When interstitial Au (Auᵢ) in m-hafnium oxide (net magnetization 1 μB (q = +2), 0 μB (q = +1)) is calculated with DFT-r2SCAN (remark: one charge is never the lowest (negative U); the host also self-traps holes; such energies were too low in their lab check), the vertical photoionization energy (hole release from charge +2) is 3.05 eV.